HfV₂Ag₂ (#63) / DFT-r2SCAN / average distance from Hf to its 8 nearest neighbors 2.791 Å
HfZr₃Ni₂Ge₂Si₂ (#8) / DFT-r2SCAN / average distance from Hf to its 8 nearest neighbors 2.863 Å / average distance from Zr to its 8 nearest neighbors 2.835 Å
Hf₅VAg₄ (#65) / DFT-r2SCAN / average distance from Hf to its 8 nearest neighbors 2.956 Å